Calculated properties

| Formula | Symmetry | System | Theory | Remark | Reduction in lattice thermal conductivity at room temperature [%] | 1/κ_defective − 1/κ_pristine at room temperature [m K/kW] |
|---|---|---|---|---|---|---|
| ZnInGaO4 | R3m | Li on In's site, ordered model, charge -2, no free-carrier scattering, 1e20 defects/cm³, averaged over directions | HSE06 (partly with r2SCAN force constants) + T-matrix and Boltzmann transport | the same calculation in r2SCAN missed its lab check on dopants that give free carriers; the defect's scattering is probably a little low; the real, disordered material conducts heat much less well; probably a little high, from the phonon mesh; rough, as an atom is too loosely held to be harmonic | 23 | 12 |